Relaxed structures from a DFT study of F on Te's site in Bi3SbTe6 (R-3m)

They can include metastable forms and reference structures, such as a clean host or a free molecule. Learned potentials proposed many of the starting structures, and made any amorphous part.

A periodic cell (Bi18FSb6Te35, atomic moments summing to 0.5 μB), relaxed in r2SCAN+rVV10:
60
Lattice="-4.3691 -2.5225 -10.4233 8.7383 5.045 -10.4233 0 -15.1351 0" pbc="T T T"
Te 4.37 -5.06 -20.83
Sb 4.401 -7.599 -18.858
Bi 4.346 -0.033 -18.802
Te 4.453 -10.078 -17.135
Te 2.267 -6.375 -17.114
Te 4.344 -2.558 -17.051
Te 2.108 1.212 -17.113
Te 0.006 -5.104 -14.295
Te 2.154 -1.236 -14.252
Te 4.415 2.533 -14.187
Te 0.005 -12.773 -14.131
Te 2.244 -8.844 -14.145
Te 6.466 -8.77 -14.121
Te 4.287 -5.069 -14.116
Te 6.64 -1.224 -14.131
Sb 0.025 -0.079 -12.555
Bi -2.027 -3.734 -12.509
Bi 2.06 -3.732 -12.49
Bi -2.204 -11.413 -12.405
Bi 2.223 -11.397 -12.405
Bi 0.017 -7.583 -12.442
Sb 4.327 -7.539 -12.4
Bi 6.526 -3.775 -12.421
Bi 4.397 0.013 -12.444
Bi 6.607 3.805 -12.43
F -0.015 -2.68 -11.63
Te -2.168 -13.932 -10.389
Te 0.001 -10.111 -10.407
Te 4.371 -10.102 -10.406
Te -2.14 -6.268 -10.399
Te 2.149 -6.278 -10.397
Te 6.548 -6.311 -10.409
Te -4.283 -2.521 -10.393
Te 4.288 -2.528 -10.398
Te 2.166 1.197 -10.397
Te 6.555 1.253 -10.411
Bi -0.011 -12.64 -8.369
Sb 4.319 -12.632 -8.438
Bi -2.202 -8.814 -8.4
Bi 2.194 -8.807 -8.396
Bi 6.584 -8.85 -8.391
Bi 4.357 -5.072 -8.369
Bi 6.516 -1.304 -8.385
Sb -0.033 -4.927 -8.287
Bi -2.026 -1.365 -8.328
Bi 2.029 -1.333 -8.255
Te -2.24 -11.374 -6.686
Te 2.243 -11.368 -6.696
Te -0.002 -7.446 -6.691
Te 4.313 0.028 -6.685
Te 4.394 -7.595 -6.622
Te -2.17 -3.84 -6.562
Te 2.154 -3.842 -6.55
Te -0.014 -15.107 -6.483
Te 2.209 -13.842 -3.818
Te -0.031 -10.082 -3.779
Te 2.138 -6.333 -3.696
Te 0.073 -2.559 -3.7
Bi -0.001 -12.594 -2.015
Sb 0.063 -5.026 -1.985

A periodic cell (Bi18FSb6Te35, charge -1), relaxed in r2SCAN+rVV10:
60
Lattice="-4.3691 -2.5225 -10.4233 8.7383 5.045 -10.4233 0 -15.1351 0" pbc="T T T"
Te 4.364 -5.086 -20.817
Bi 4.303 0.681 -19.005
Sb 4.349 -7.599 -18.838
Te 2.247 -6.362 -17.102
Te 4.363 -10.026 -16.977
Te 4.352 -2.51 -16.967
Te 2.111 1.147 -17.034
Te 6.449 -8.794 -14.226
Te -0.053 -5.018 -14.181
Te 4.425 2.541 -14.174
Te 0.039 -12.662 -14.137
Te 2.182 -8.772 -14.112
Te 4.333 -5.134 -14.146
Te 6.62 -1.318 -14.117
Te 2.175 -1.24 -14.13
Bi -2.26 -3.754 -12.542
Sb 0.043 0.009 -12.461
Bi 6.637 3.803 -12.53
Bi -2.172 -11.404 -12.384
Bi 2.227 -11.3 -12.39
Sb 4.354 -7.555 -12.444
Bi -0.082 -7.513 -12.374
Bi 6.565 -3.88 -12.384
Bi 2.178 -3.766 -12.393
Bi 4.461 0.017 -12.393
Te -2.204 -13.955 -10.41
Te -0.004 -10.094 -10.408
Te 4.454 -10.108 -10.383
Te 6.575 -6.416 -10.385
Te -2.274 -6.254 -10.4
Te 2.161 -6.32 -10.395
Te -0.085 -2.541 -10.413
Te 4.38 -2.543 -10.411
Te 2.185 1.238 -10.419
Te 6.614 1.313 -10.393
Sb 4.36 2.487 -8.468
Bi -0.029 -12.63 -8.399
Bi 6.804 -9.052 -8.355
Sb -0.039 -5.076 -8.438
Bi 4.392 -5.132 -8.354
Bi 2.158 -1.309 -8.399
Bi -2.288 -8.76 -8.283
Bi 2.236 -8.836 -8.35
Bi 6.64 -1.204 -8.285
Bi -2.269 -1.323 -8.222
Te -2.247 -11.39 -6.697
Te 2.241 -11.408 -6.693
Te 0.009 -7.52 -6.668
Te 2.12 -3.861 -6.71
Te 4.354 0.039 -6.686
Te 4.406 -7.619 -6.615
Te -2.171 -3.853 -6.612
Te 0 -0.016 -6.609
Te -0.023 -2.679 -3.821
Te 2.268 1.293 -3.828
Te 0.012 -10.202 -3.736
Te 2.122 -6.332 -3.724
Bi 0.019 -12.743 -2.086
Sb 0.03 -5.088 -2.016
F 0.009 -0.059 -1.27

A periodic cell (Bi18FSb6Te35, charge -1), relaxed in r2SCAN+rVV10:
60
Lattice="-4.3691 -2.5225 -10.4233 8.7383 5.045 -10.4233 0 -15.1351 0" pbc="T T T"
F 4.379 -12.448 -19.629
Sb 4.338 -7.536 -18.817
Bi 4.35 0.112 -18.774
Te 2.247 -6.282 -17.118
Te 4.357 -2.403 -17.133
Te 2.114 -13.911 -17.024
Te 4.392 -9.935 -17.006
Te 0.018 -12.676 -14.154
Te 4.364 -12.613 -14.247
Te 6.553 -8.761 -14.21
Te 4.357 -5.103 -14.173
Te -0.036 -5.02 -14.229
Te 2.251 -8.766 -14.13
Te 2.111 -1.216 -14.142
Te 6.616 -1.248 -14.147
Bi -2.268 -11.438 -12.557
Bi 6.66 -3.877 -12.562
Bi 6.666 3.831 -12.618
Bi 2.222 -11.328 -12.455
Bi -0.021 -7.514 -12.48
Bi 2.135 -3.787 -12.488
Bi -2.406 -3.632 -12.512
Bi 4.396 0.006 -12.455
Sb -0.009 -15.123 -12.352
Sb 4.4 -7.554 -12.392
Te -2.202 -6.23 -10.46
Te -0.092 -2.523 -10.452
Te -2.25 -13.94 -10.434
Te 2.187 -13.864 -10.42
Te -0.003 -10.088 -10.429
Te 4.465 -10.081 -10.434
Te 6.638 -6.369 -10.433
Te 2.204 -6.309 -10.44
Te 4.368 -2.531 -10.437
Te 6.574 1.328 -10.443
Bi -2.186 -8.764 -8.468
Bi 4.45 -5.111 -8.465
Bi 2.143 -1.325 -8.452
Bi 6.535 -1.216 -8.473
Bi -0.092 -12.65 -8.442
Sb 4.329 -12.63 -8.38
Bi 2.198 -8.867 -8.443
Sb 0.015 -5.078 -8.387
Bi -2.265 -16.412 -8.297
Bi 6.633 -8.854 -8.297
Te 2.204 -11.392 -6.7
Te -2.253 -11.311 -6.716
Te 4.42 -7.602 -6.651
Te 0.035 -7.504 -6.694
Te 2.18 -3.855 -6.725
Te 4.327 0.043 -6.707
Te -2.094 -3.835 -6.62
Te -0.036 -0.027 -6.65
Te 0.018 -10.132 -3.867
Te 0.01 -2.62 -3.883
Te 2.222 -13.772 -3.772
Te 2.125 -6.281 -3.736
Sb 0.019 -5.045 -2.008
Bi 0.038 -13.408 -1.768
Te 0.004 -7.544 -0.025

A periodic cell (Bi36FSb12Te71, charge +1), relaxed in r2SCAN+rVV10:
120
Lattice="-4.3691 -12.6126 10.4233 -13.1074 2.5225 10.4233 -13.1074 -2.5225 -10.4233" pbc="T T T"
Te -15.38 -3.837 -6.628
Te -13.113 -2.539 -3.79
Te -15.379 -6.306 -3.696
Te -17.514 -2.61 -3.695
Te -8.702 -2.593 -3.705
Bi -15.299 -8.871 -1.992
Sb -17.495 -5.064 -1.982
Bi -13.114 -5.043 -2.033
Sb -8.724 -5.05 -1.992
Bi -19.701 -1.261 -1.995
Bi -15.287 -1.287 -2.034
Bi -10.931 -1.285 -2.038
Bi -6.505 -1.263 -2.008
Te -15.314 -11.406 0.005
Te -21.844 -7.571 0.01
Te -17.481 -7.589 0.02
Te -13.111 -7.58 0.007
Te -19.676 -3.786 0.021
Te -15.293 -3.795 0.003
Te -10.926 -3.798 0
Te -6.537 -3.784 0.013
Te -24.054 -3.743 0.016
Te -21.897 0.002 0.006
Te -17.479 -0.003 0.005
Te -13.107 -0.007 -0.002
Te -8.735 -0.006 0.002
Te -4.317 -0.005 0.013
Bi -21.827 -10.084 1.987
Sb -17.476 -10.086 2.016
Bi -13.127 -10.085 1.988
Bi -24.014 -6.29 1.99
Bi -15.302 -6.294 2.048
Bi -10.907 -6.3 2.045
Bi -6.571 -6.302 2.034
Sb -21.838 -2.524 2.02
Bi -17.471 -2.54 2.042
Sb -13.102 -2.52 2.004
Bi -8.741 -2.544 2.034
Sb -4.376 -2.525 2.019
Bi -19.692 -13.862 2.129
Bi -15.268 -13.862 2.124
Bi -19.641 -6.296 2.057
Bi -26.214 -2.555 2.129
Te -24.075 -8.857 3.703
Te -19.608 -8.871 3.729
Te -15.348 -8.869 3.726
Te -10.883 -8.886 3.719
Te -6.624 -8.872 3.719
Te -21.849 -4.977 3.734
Te -13.105 -4.971 3.733
Te -4.377 -4.992 3.726
Te -19.709 -1.291 3.727
Te -15.229 -1.294 3.722
Te -10.979 -1.296 3.72
Te -6.51 -1.296 3.725
Te -21.808 -12.642 3.77
Te -13.151 -12.644 3.764
Te -17.479 -12.523 3.789
Te -26.217 -4.996 3.772
Te -17.47 -5.042 3.811
Te -8.738 -5.048 3.801
Te -23.945 -1.31 3.792
Te -6.634 -11.314 6.634
Te -21.845 -7.572 6.625
Te -13.11 -7.577 6.621
Te -13.104 -0.098 6.635
Te -24.082 -11.329 6.702
Te -19.6 -11.329 6.704
Te -15.356 -11.327 6.703
Te -10.867 -11.33 6.698
Te -17.478 -7.651 6.692
Te -8.732 -7.651 6.696
Te -4.369 -7.683 6.694
Te -26.213 -7.634 6.703
Te -6.513 -3.764 6.725
Te -23.958 -3.745 6.707
Te -19.695 -3.725 6.706
Te -15.225 -3.748 6.699
Te -10.982 -3.746 6.698
Te -17.37 0.058 6.702
Te -8.836 0.052 6.698
Bi -4.371 -10.211 8.346
Sb -26.214 -10.099 8.424
Bi -21.841 -10.081 8.389
Sb -17.48 -10.101 8.428
Bi -13.111 -10.085 8.383
Sb -8.739 -10.097 8.419
Bi -6.54 -6.351 8.409
Bi -24.013 -6.314 8.39
Bi -19.677 -6.314 8.371
Bi -15.285 -6.322 8.377
Bi -10.938 -6.321 8.369
Bi -17.444 -2.489 8.409
Sb -13.109 -2.535 8.423
Bi -8.766 -2.491 8.407
Bi -15.156 1.328 8.374
Bi -11.04 1.317 8.361
Te -6.535 -8.879 10.429
Te -24.043 -8.84 10.405
Te -19.658 -8.822 10.42
Te -15.29 -8.829 10.42
Te -10.91 -8.839 10.403
Te -21.844 -5.05 10.422
Te -17.472 -5.043 10.425
Te -13.104 -5.033 10.405
Te -15.263 -1.217 10.438
Bi -24.032 -11.377 12.406
Bi -10.918 -11.379 12.398
Sb -21.851 -7.568 12.425
Sb -13.097 -7.561 12.414
Bi -15.314 -3.766 12.398
Bi -19.645 -11.339 12.458
Bi -15.3 -11.342 12.451
Bi -17.472 -7.578 12.45
Te -21.871 -10.031 14.131
Te -13.079 -10.016 14.12
Te -15.212 -6.319 14.123
Te -17.47 -10.084 14.215
Te -15.209 -8.788 17.057
F -17.493 -10.136 19.742

A periodic cell (Bi36FSb12Te71, charge -1), relaxed in r2SCAN+rVV10:
120
Lattice="-4.3691 -12.6126 10.4233 -13.1074 2.5225 10.4233 -13.1074 -2.5225 -10.4233" pbc="T T T"
F -13.112 -2.524 -9.212
Te -15.384 -3.83 -6.607
Te -13.111 -2.526 -3.79
Te -15.361 -6.29 -3.704
Te -17.494 -2.587 -3.7
Te -8.705 -2.573 -3.708
Bi -15.363 -8.918 -2.065
Bi -19.779 -1.279 -2.068
Sb -17.494 -5.054 -2.019
Bi -13.121 -5.042 -2.026
Sb -8.722 -5.039 -2.001
Bi -15.296 -1.273 -2.028
Bi -10.925 -1.269 -2.033
Bi -6.497 -1.245 -2.009
Te -19.594 -11.421 -0.013
Te -15.335 -11.421 -0.012
Te -21.837 -7.556 0.005
Te -17.472 -7.588 0.019
Te -13.11 -7.574 0.012
Te -19.673 -3.763 0.023
Te -15.284 -3.776 0.016
Te -10.917 -3.78 0.008
Te -6.537 -3.773 0.012
Te -24.057 -3.683 -0.009
Bi -21.786 -10.102 1.959
Sb -17.48 -10.088 1.999
Bi -13.164 -10.139 1.999
Bi -19.653 -6.294 2.03
Bi -15.305 -6.295 2.043
Bi -10.934 -6.315 2.026
Bi -6.567 -6.287 2.041
Bi -24.018 -6.233 1.96
Sb -21.848 -2.513 2.007
Bi -17.48 -2.527 2.042
Sb -13.105 -2.507 2.017
Bi -8.734 -2.53 2.049
Sb -4.377 -2.518 2.044
Bi -19.547 -13.931 2.086
Bi -15.405 -13.932 2.089
Bi -26.21 -2.39 2.093
Te -21.751 -12.649 3.737
Te -19.604 -8.862 3.719
Te -15.354 -8.863 3.73
Te -10.905 -8.887 3.716
Te -6.616 -8.864 3.724
Te -24.041 -8.831 3.674
Te -21.851 -4.97 3.725
Te -13.106 -4.969 3.738
Te -4.368 -4.978 3.742
Te -26.207 -4.942 3.742
Te -19.723 -1.284 3.737
Te -15.229 -1.28 3.739
Te -10.966 -1.271 3.737
Te -6.493 -1.283 3.746
Te -13.204 -12.667 3.758
Te -17.481 -12.511 3.812
Te -17.478 -5.038 3.808
Te -8.742 -5.042 3.8
Te -23.945 -1.304 3.817
Te -21.845 -7.564 6.623
Te -13.089 -7.557 6.611
Te -13.079 -0.038 6.624
Te -24.086 -11.31 6.687
Te -19.604 -11.317 6.702
Te -15.336 -11.313 6.695
Te -10.842 -11.314 6.693
Te -26.209 -7.639 6.684
Te -17.469 -7.63 6.679
Te -8.718 -7.644 6.678
Te -4.37 -7.644 6.655
Te -23.964 -3.74 6.705
Te -19.694 -3.724 6.697
Te -15.212 -3.722 6.686
Te -10.972 -3.715 6.68
Te -6.497 -3.748 6.709
Te -17.419 0.04 6.674
Te -8.802 0.047 6.65
Bi -6.486 -6.373 8.349
Bi -8.762 -2.412 8.344
Bi -15.144 1.347 8.32
Sb -26.206 -10.088 8.421
Bi -21.847 -10.083 8.387
Sb -17.465 -10.081 8.421
Bi -13.088 -10.07 8.375
Sb -8.706 -10.093 8.428
Bi -24.028 -6.31 8.386
Bi -19.665 -6.3 8.373
Bi -15.271 -6.296 8.365
Bi -10.9 -6.288 8.364
Bi -17.436 -2.477 8.405
Sb -13.092 -2.489 8.438
Bi -4.323 -10.557 8.457
Bi -11.347 1.571 8.495
Te -26.295 -12.613 10.416
Te -21.847 -12.601 10.442
Te -17.468 -12.598 10.43
Te -13.099 -12.602 10.423
Te -8.663 -12.612 10.414
Te -24.051 -8.834 10.405
Te -19.653 -8.815 10.42
Te -15.282 -8.813 10.407
Te -10.884 -8.831 10.383
Te -21.842 -5.041 10.42
Te -17.467 -5.034 10.417
Te -13.098 -5.006 10.382
Te -15.255 -1.192 10.41
Bi -24.108 -11.37 12.416
Bi -10.843 -11.357 12.424
Bi -19.672 -11.338 12.443
Sb -21.859 -7.569 12.449
Bi -17.458 -7.569 12.449
Sb -13.066 -7.541 12.442
Bi -15.266 -3.705 12.422
Bi -15.289 -11.322 12.456
Te -21.891 -10.032 14.132
Te -13.053 -10.003 14.123
Te -15.199 -6.298 14.119
Te -17.467 -10.073 14.211
Te -19.7 -8.792 17.031
Te -15.205 -8.782 17.024

A periodic cell (Bi36FSb12Te71, atomic moments summing to 0.5 μB), relaxed in r2SCAN+rVV10:
120
Lattice="-4.3691 -12.6126 10.4233 -13.1074 2.5225 10.4233 -13.1074 -2.5225 -10.4233" pbc="T T T"
F -13.118 -2.528 -9.231
Te -15.383 -3.833 -6.625
Te -13.117 -2.534 -3.786
Te -15.376 -6.304 -3.699
Te -17.516 -2.599 -3.697
Te -8.706 -2.584 -3.708
Bi -15.311 -8.887 -1.999
Sb -17.5 -5.059 -2.002
Bi -13.121 -5.047 -2.03
Sb -8.728 -5.045 -2.005
Bi -15.296 -1.279 -2.029
Bi -10.928 -1.279 -2.036
Bi -6.501 -1.251 -2.004
Bi -19.72 -1.25 -1.997
Te -15.331 -11.413 -0.011
Te -17.481 -7.586 0.017
Te -13.113 -7.576 0.002
Te -19.677 -3.773 0.019
Te -15.292 -3.786 0.004
Te -10.925 -3.791 -0.004
Te -6.541 -3.777 0.012
Te -24.054 -3.716 -0.008
Te -21.915 -0.002 -0.01
Te -4.299 -0.007 -0.014
Bi -21.809 -10.118 1.99
Sb -17.477 -10.087 1.993
Bi -13.149 -10.13 1.999
Bi -24.036 -6.253 1.994
Bi -19.652 -6.296 2.041
Bi -15.301 -6.296 2.037
Bi -10.916 -6.307 2.033
Bi -6.567 -6.297 2.026
Sb -21.843 -2.512 2.006
Bi -17.476 -2.529 2.033
Sb -13.104 -2.512 1.996
Bi -8.741 -2.533 2.026
Sb -4.374 -2.518 2.014
Bi -19.551 -13.936 2.069
Bi -15.409 -13.937 2.069
Bi -26.213 -2.392 2.077
Te -21.755 -12.658 3.725
Te -13.203 -12.668 3.73
Te -19.604 -8.87 3.716
Te -15.359 -8.868 3.718
Te -10.892 -8.889 3.706
Te -6.623 -8.869 3.709
Te -24.061 -8.846 3.682
Te -21.851 -4.966 3.722
Te -13.106 -4.968 3.725
Te -4.37 -4.985 3.723
Te -26.211 -4.942 3.73
Te -19.713 -1.284 3.728
Te -15.231 -1.287 3.717
Te -10.977 -1.282 3.715
Te -6.506 -1.285 3.723
Te -17.482 -12.515 3.791
Te -17.475 -5.039 3.796
Te -8.738 -5.043 3.788
Te -23.946 -1.306 3.799
Te -6.63 -11.312 6.6
Te -21.848 -7.568 6.627
Te -13.107 -7.57 6.616
Te -13.103 -0.079 6.607
Te -24.087 -11.318 6.7
Te -19.608 -11.322 6.703
Te -15.351 -11.321 6.698
Te -10.861 -11.325 6.694
Te -4.37 -7.671 6.691
Te -26.214 -7.636 6.7
Te -17.477 -7.643 6.685
Te -8.73 -7.645 6.685
Te -6.511 -3.758 6.722
Te -23.963 -3.747 6.704
Te -19.698 -3.725 6.703
Te -15.227 -3.734 6.694
Te -10.978 -3.734 6.691
Te -17.385 0.058 6.696
Te -8.826 0.057 6.698
Bi -4.372 -10.272 8.345
Sb -26.218 -10.095 8.41
Bi -21.847 -10.077 8.389
Sb -17.478 -10.095 8.418
Bi -13.104 -10.081 8.378
Sb -8.734 -10.097 8.409
Bi -6.543 -6.353 8.411
Bi -24.02 -6.315 8.389
Bi -19.669 -6.303 8.376
Bi -15.282 -6.309 8.371
Bi -10.926 -6.309 8.365
Bi -17.441 -2.479 8.413
Sb -13.106 -2.513 8.416
Bi -8.77 -2.485 8.414
Bi -15.129 1.354 8.359
Bi -11.084 1.357 8.359
Te -21.85 -12.608 10.425
Te -17.476 -12.61 10.42
Te -13.103 -12.612 10.416
Te -6.518 -8.886 10.404
Te -24.053 -8.839 10.403
Te -19.656 -8.818 10.417
Te -15.285 -8.819 10.408
Te -10.894 -8.837 10.384
Te -21.846 -5.044 10.417
Te -17.472 -5.033 10.413
Te -13.101 -5.014 10.385
Te -8.737 -5.042 10.417
Te -15.263 -1.192 10.409
Bi -24.087 -11.363 12.418
Bi -10.862 -11.361 12.406
Bi -19.656 -11.332 12.445
Bi -15.288 -11.33 12.44
Sb -21.858 -7.568 12.418
Bi -17.463 -7.564 12.437
Sb -13.079 -7.548 12.408
Bi -15.273 -3.721 12.407
Te -21.885 -10.028 14.118
Te -13.059 -10.005 14.102
Te -15.198 -6.303 14.102
Te -17.467 -10.073 14.197
Te -15.209 -8.782 17.029

A periodic cell (Bi18FSb6Te35, charge +1), relaxed in r2SCAN+rVV10 with forces of up to 0.17 eV/Å left:
60
Lattice="-4.3691 -2.5225 -10.4233 8.7383 5.045 -10.4233 0 -15.1351 0" pbc="T T T"
Bi 4.345 0.06 -19.016
Sb 4.362 -7.571 -18.796
Te 4.364 -2.326 -17.18
Te 2.25 -6.316 -17.085
Te 2.146 1.2 -17.098
Te 4.384 -9.99 -16.997
Te 6.502 -8.815 -14.17
Te -0.107 -4.998 -14.154
Te 2.121 -1.241 -14.16
Te 4.473 2.568 -14.17
Te 0.052 -12.681 -14.146
Te 2.26 -8.79 -14.145
Te 4.329 -5.101 -14.138
Te 6.611 -1.279 -14.147
Bi 0.02 -7.56 -12.471
Bi 4.377 0.016 -12.499
Bi -2.138 -11.382 -12.423
Bi 2.265 -11.348 -12.434
Sb 4.394 -7.552 -12.411
Bi -2.295 -3.812 -12.431
Bi 2.14 -3.781 -12.415
Bi 6.542 -3.811 -12.407
Sb 0.031 0.01 -12.405
Bi 6.714 3.77 -12.391
Te -2.195 -13.906 -10.406
Te -4.363 -10.113 -10.415
Te 0.015 -10.1 -10.399
Te 4.434 -10.096 -10.372
Te -2.174 -6.33 -10.441
Te 2.193 -6.326 -10.414
Te 6.578 -6.341 -10.398
Te -0.061 -2.526 -10.391
Te 4.353 -2.531 -10.402
Te 2.18 1.247 -10.417
Te 6.537 1.234 -10.429
Bi -0.026 -12.609 -8.395
Bi 2.186 -8.853 -8.378
Bi -2.189 -8.818 -8.397
Sb -0.002 -5.042 -8.398
Bi 4.388 -5.047 -8.417
Bi 2.167 -1.286 -8.38
Bi 6.548 -1.26 -8.391
Sb 4.349 2.51 -8.38
Bi 6.486 -8.813 -8.235
Bi -2.13 -1.229 -8.216
Te -2.247 -11.359 -6.669
Te 2.231 -11.398 -6.658
Te 0.015 -7.516 -6.672
Te -2.136 -3.844 -6.68
Te 2.141 -3.841 -6.688
Te 4.362 0.035 -6.66
Te 4.382 -7.578 -6.575
Te -0.005 -0.003 -6.554
Te 0.009 -10.12 -3.788
Te -0.016 -2.656 -3.788
Te 2.252 1.272 -3.754
Te 2.132 -6.322 -3.733
Bi 0.03 -12.579 -2.135
Sb 0.01 -5.097 -2.008
F -0.078 -0.805 -0.531

A periodic cell (Bi18FSb6Te35, charge +1), relaxed in r2SCAN+rVV10:
60
Lattice="-4.3691 -2.5225 -10.4233 8.7383 5.045 -10.4233 0 -15.1351 0" pbc="T T T"
Sb 4.341 -7.56 -18.834
Bi 4.344 -0.071 -18.701
Te 4.395 -10.02 -17.126
Te 2.229 -6.316 -17.11
Te 2.1 1.211 -17.053
Te 4.357 -2.52 -17.039
Te 4.372 2.517 -14.28
Te 0.011 -12.661 -14.196
Te 2.227 -8.776 -14.159
Te 6.51 -8.801 -14.17
Te 4.364 -5.133 -14.179
Te -0.088 -5 -14.189
Te 6.619 -1.268 -14.164
Te 2.15 -1.23 -14.188
Bi 6.502 3.743 -12.613
Bi -2.197 -11.349 -12.499
Bi 2.193 -11.33 -12.464
Bi 2.199 -3.792 -12.482
Bi -2.17 -3.739 -12.474
Sb 0.039 0.016 -12.47
Bi 4.4 -0.011 -12.457
Bi -0.024 -7.562 -12.431
Sb 4.383 -7.591 -12.432
Bi 6.572 -3.83 -12.45
F -3.786 -17.047 -10.519
Te 0.003 -2.532 -10.471
Te -2.163 -13.831 -10.443
Te 0 -10.092 -10.436
Te 4.397 -10.107 -10.434
Te -2.219 -6.295 -10.42
Te 2.184 -6.312 -10.437
Te 6.552 -6.338 -10.399
Te 4.365 -2.53 -10.44
Te 2.19 1.264 -10.433
Te 6.556 1.278 -10.427
Bi -2.307 -16.431 -8.623
Bi -0.015 -12.65 -8.362
Bi 2.173 -8.859 -8.432
Bi -2.188 -8.841 -8.417
Sb -0.025 -5.076 -8.419
Bi 4.351 -5.049 -8.407
Bi 2.127 -1.272 -8.4
Bi 6.518 -1.258 -8.425
Sb 4.33 2.49 -8.411
Bi 6.507 -8.814 -8.305
Te -2.247 -11.376 -6.691
Te 2.231 -11.393 -6.673
Te 0.017 -7.521 -6.689
Te -2.126 -3.794 -6.714
Te 2.118 -3.827 -6.702
Te -0.15 -0.089 -6.736
Te 4.332 0.046 -6.683
Te 4.392 -7.593 -6.634
Te 2.247 -13.833 -3.759
Te 2.107 -6.273 -3.762
Te -0.01 -2.606 -3.801
Te 0.01 -10.253 -3.71
Sb -0.009 -5.035 -2.024
Bi 0.085 -12.713 -1.887
Te -0.004 -7.564 -0.013

A periodic cell (Bi18FSb6Te35, charge +1), relaxed in r2SCAN+rVV10 with forces of up to 0.11 eV/Å left:
60
Lattice="-4.3691 -2.5225 -10.4233 8.7383 5.045 -10.4233 0 -15.1351 0" pbc="T T T"
Sb 4.335 -7.559 -18.853
Bi 4.374 -0.016 -18.757
Te 2.107 -13.903 -17.063
Te 4.394 -10.021 -17.137
Te 2.245 -6.297 -17.127
Te 4.358 -2.447 -17.071
Te 4.374 -12.581 -14.279
Te 6.471 -8.78 -14.251
Te 0.014 -12.644 -14.196
Te 2.222 -8.75 -14.178
Te 4.368 -5.1 -14.197
Te 2.151 -1.21 -14.196
Te 6.625 -1.225 -14.16
Te -0.124 -4.941 -14.149
Bi 6.503 -11.352 -12.611
Sb 0.025 -15.089 -12.471
Bi -2.175 -11.315 -12.488
Bi 2.192 -11.297 -12.459
Sb 4.377 -7.55 -12.458
Bi -0.016 -7.495 -12.48
Bi 2.175 -3.782 -12.519
Bi 4.392 0.019 -12.473
Bi 6.551 -3.78 -12.439
Bi -2.248 -3.64 -12.259
Te -2.197 -13.87 -10.483
F -3.53 -2.504 -10.54
Te 2.195 -13.852 -10.439
Te -0.008 -10.072 -10.443
Te 4.386 -10.072 -10.433
Te -2.197 -6.282 -10.403
Te 2.197 -6.296 -10.448
Te 6.556 -6.32 -10.434
Te 0.057 -2.511 -10.441
Te 4.374 -2.502 -10.443
Te 6.562 1.313 -10.439
Bi -2.247 -1.343 -8.58
Bi -0.043 -12.631 -8.431
Sb 4.327 -12.61 -8.415
Bi -2.197 -8.821 -8.402
Bi 2.174 -8.844 -8.429
Sb 0.008 -5.057 -8.411
Bi 4.371 -5.026 -8.431
Bi 2.161 -1.243 -8.371
Bi 6.527 -1.235 -8.442
Bi 6.486 -8.8 -8.285
Te -0.145 -15.207 -6.743
Te -2.25 -11.372 -6.709
Te 2.206 -11.396 -6.694
Te 0.02 -7.505 -6.687
Te -2.089 -3.791 -6.69
Te 2.144 -3.811 -6.694
Te 4.367 0.084 -6.675
Te 4.374 -7.56 -6.624
Te 0 -10.13 -3.811
Te 2.111 -6.244 -3.761
Te 2.251 1.3 -3.756
Te 0.011 -2.555 -3.734
Bi 0.032 -12.565 -2.123
Sb -0.009 -4.998 -2.004
Te 0.003 -7.552 -0.015

A periodic cell (Bi18FSb6Te35, charge +1), relaxed in HSE06:
60
Lattice="-4.3691 -2.5225 -10.4233 8.7383 5.045 -10.4233 0 -15.1351 0" pbc="T T T"
Te 4.368 -5.046 -20.841
Sb 4.352 -7.57 -18.818
Bi 4.341 -0.085 -18.684
Te 2.081 -13.93 -17.058
Te 2.248 -6.31 -17.141
Te 4.357 -2.496 -17.052
Te 4.37 -9.981 -17.041
Te 4.456 -12.557 -14.17
Te 6.452 -8.771 -14.217
Te 0.034 -12.669 -14.116
Te 2.222 -8.757 -14.103
Te 4.328 -5.102 -14.105
Te -0.085 -4.984 -14.144
Te 6.63 -1.262 -14.104
Te 2.15 -1.201 -14.116
Bi -2.281 -3.716 -12.522
Bi 6.684 3.859 -12.525
Bi -2.178 -11.395 -12.42
Bi 2.253 -11.323 -12.45
Bi -0.031 -7.517 -12.429
Sb 4.365 -7.548 -12.414
Bi 2.138 -3.755 -12.427
Bi 6.571 -3.828 -12.425
Sb 0.046 0.028 -12.408
Bi 4.424 0.052 -12.449
Te -2.207 -13.921 -10.406
Te 2.18 -13.874 -10.423
Te -0.002 -10.094 -10.396
Te 4.422 -10.085 -10.403
Te -2.216 -6.269 -10.406
Te 2.179 -6.301 -10.416
Te 6.568 -6.345 -10.403
Te -0.058 -2.514 -10.406
Te 4.36 -2.517 -10.398
Te 6.579 1.307 -10.403
Bi -0.047 -12.611 -8.414
Bi 2.179 -8.855 -8.42
Bi -2.183 -8.813 -8.43
Sb -0.014 -5.052 -8.395
Bi 4.381 -5.045 -8.428
Bi 2.154 -1.297 -8.418
Bi 6.523 -1.249 -8.423
Sb 4.339 2.507 -8.392
Bi 6.461 -8.805 -8.26
Bi -2.129 -16.359 -8.221
Te -2.257 -11.354 -6.723
Te 2.214 -11.394 -6.709
Te 0.025 -7.506 -6.719
Te 2.142 -3.84 -6.724
Te 4.343 0.051 -6.711
Te -0.026 -15.147 -6.597
Te 4.382 -7.584 -6.626
Te -2.096 -3.833 -6.617
Te 2.277 -13.817 -3.791
Te -0.008 -2.64 -3.802
Te 0.009 -10.184 -3.719
Te 2.113 -6.308 -3.683
Bi 0.017 -12.701 -2.104
Sb 0.011 -5.057 -1.995
F -0.036 -0.058 -1.181
